We ran HISS on interstitial H in non-crystalline Sn-Zn oxide of metal ratio Sn:Zn = 1:1 (mean over sites) (remark: a learned potential made the glass; leaves out levels buried in the valence band, so may be too shallow) and found that its ε_occ(H) − E_CBM, q = -1 is -2.67 eV.